Within DFT (PBEsol), (Sc, N)-codoped rock-salt MgO (1 Sc replacing Mg, 1 N replacing O, 16 formula units) (stress-free I4mm cell, most stable atomic arrangement found) (remark: not checked against measurements) is found to have a lowest zone-center optical phonon frequency of the 32-atom cell without LO-TO splitting of 230 1/cm and a highest zone-centre optical phonon frequency in the 32-atom cell without LO-TO splitting of 701 1/cm.
Within DFT (PBEsol), MgO in the rock-salt structure with Be occupying 12 of the 16 Mg sites in the cell (stress-free C2/m cell, most stable atomic arrangement found) (remark: not checked against measurements; the rock-salt cell is probably only metastable; the structure is a saddle, not a minimum; a negative frequency is imaginary) is found to have a lowest zone-center optical phonon frequency of the 32-atom cell without LO-TO splitting of -231 1/cm and a highest zone-centre optical phonon frequency in the 32-atom cell without LO-TO splitting of 885 1/cm.